Calculated properties

m-HfO2, W on the Hf site adjacent to Sc on the Hf site, q = +2, S = 1/2, approximately C1 symmetry
functional: PBEsol on HSE06 geometries
summed spin population Σρ(Hf): -0.04 electrons
summed spin population Σρ(O): 1.05 electrons
summed spin population Σρ(Sc): -0.01 electrons
summed spin population Σρ(W): 0.00 electrons